[r2SCAN meta-GGA] S for Si in the film (site 8, with 5 Ti and 4 Si as neighbours) at a contact of amorphous Ti0.50Si0.50 on Si, wide sample 10: added volume ΔV from the dopant = 1.24 Å³, residual energy after dopant removal = -1e-05 eV, absolute residual volume change after dopant removal = 0.17 Å³
[r2SCAN meta-GGA] B_Si defect coordinated to 1 Ti and 4 Si at site 4 in plane 2 of Si/a-Ti0.33Si0.67 junction sample 1: added volume ΔV from the dopant = -13.0 Å³, residual energy after dopant removal = 0.00058 eV, absolute residual volume change after dopant removal = 0.15 Å³